First-principles data

At the ωB97M-V//ωB97X-D3(BJ) level, dissociative electron attachment to gas-phase HCOF yielding HCO⁻ + F (remark: not checked against measurements) shows a thermochemical threshold at 0 K of 4.81 eV. According to PBE0-D3(BJ)//ωB97X-D3(BJ), the gas-phase dissociative ionization e⁻ + MoO2(OiPr) → MoO2⁺ + OiPr + 2 e⁻ (remark: not checked against measurements) has a thermochemical threshold at 0 K of 13.12 eV. At the CCSD(T)//ωB97X-D3(BJ) level, the gas-phase dissociative electron attachment e⁻ + MoCl(CO)3 → Mo(CO)3 + Cl⁻ (remark: not checked against measurements) shows a thermochemical threshold at 0 K of 0.07 eV. According to CCSD(T)//ωB97X-D3(BJ), the gas-phase dissociative ionization e⁻ + GeEtCl2 → GeCl2 + C2H5⁺ + 2 e⁻ (remark: not checked against measurements) has a thermochemical threshold at 0 K of 9.27 eV.